First-principles data

Formula, Symmetry, Case, Method, Remark, Result
LiCoSiO4, #91, temperature: 300, "Boltzmann equation in PET-MAD, on a structure that the potential relaxed and DFT didn't", -, "relative coherence contribution to the lattice thermal conductivity at 300 K (BTE, machine-learned potential) 1.49 %; 4-phonon scattering normalised by total scattering for heat-transporting modes at 300 K (phonon Boltzmann equation, MLFF) 1.4 %; phonon mean-free-path at a normalised accumulated thermal conductivity of 0.5 at 300 K (Peierls–Boltzmann equation, ML interatomic potential) 115.4 nm; a-axis lattice thermal conductivity at 300 K (BTE, machine-learned potential) 35.87 W/mK; lattice thermal conductivity along the b axis at 300 K from the Boltzmann transport equation with a machine-learning potential 35.87 W/mK; lattice thermal conductivity along the c axis at 300 K (BTE, MLIP) 35.44 W/mK"
Ba2HgTeO6, #225, -, r2SCAN, -, shear elastic modulus 35.6 GPa; Young's modulus 97.2 GPa
RhIrAl6, #187, -, r2SCAN, -, ΔHf -0.7 eV atom⁻¹
Mn2GeO6, #136, -, HSE06, -, magnetic moment per atom 0.0 μB/atom
Mg3HfNi8Ga4, P-6m2, -, "r2SCAN, at 300 K with vibrations", -, equilibrium volume at 300 K (r2SCAN + phonons) 14.09 A^3/atom
CaTi3In2, #123, -, r2SCAN, -, "largest local moment 1.12 Bohr magnetons; saturation magnetization 0.00 T; abs(P(EF)) 0.00 %; lowest energy among non-FM spin configurations, referenced to FM -48 meV per magnetic atom"
Pt3S4, Fmmm, -, r2SCAN+rVV10, -, computed band-gap energy 0.0 eV
hexagonal NiTe, -, -, r2SCAN, the magnetic order is undecided, "largest local moment 0.46 Bohr magnetons; saturation magnetization 0.00 T; abs(P(EF)) 0.00 %; lowest energy among non-FM spin configurations, referenced to FM -2 meV per magnetic atom"
Te5S, C2, temperature: 300, Boltzmann equation in r2SCAN+rVV10, -, average lattice thermal conductivity at 300 K from the Boltzmann transport equation with r2SCAN 1.33 W/mK; smallest principal value of the lattice thermal conductivity tensor at 300 K from the Boltzmann transport equation with r²SCAN 0.83 W/mK; ratio of maximum to minimum directional lattice thermal conductivity at 300 K from the Boltzmann transport equation with the r2SCAN functional 2.26; average phonon linewidth-to-frequency ratio at 300 K from the Boltzmann transport equation with r2SCAN 2.35 %; fractional contribution of intermode tunnelling to κph at T = 300 K from the phonon Boltzmann equation in r2SCAN 4.69 %
LiHf3N4, #217, -, r2SCAN, -, bandwidth of hyperbolic dispersion 0.00 eV; chroma 25; L* 40; a* (CIE 1976 L*a*b*) 5; yellowness (b*) -24; lowest principal plasma energy 3.43 eV
MnFeSi2, #4, -, r2SCAN, -, magnetic moment per atom 0.8 μB/atom
ordered InSe0.5S0.5, #160, -, r2SCAN+rVV10, -, computed band-gap energy 1.0 eV
Cu3In, #221, -, r2SCAN+rVV10, -, "Drude plasma frequency for E ∥ a 9.17 eV; ħω_p,b 9.17 eV; intraband plasma frequency for c-axis polarisation 9.17 eV; highest Drude plasma frequency along any direction 9.17 eV"
CaTaN2, R-3m, -, isotropic Eliashberg theory in r2SCAN, -, "Tc (iso. Eliashberg, r2SCAN) 16.0 K"
Be2VN3, #1, -, "at 0 K, r2SCAN", -, maximum clamped Pockels coefficient r^S 4.75 pm/V; maximum clamped electro-optic figure of merit n³r 93.8 pm/V; highest ratio of constant-strain n³r to relative permittivity along the field 6.30 pm/V
CuBe, #194, -, r2SCAN, -, K0 148 GPa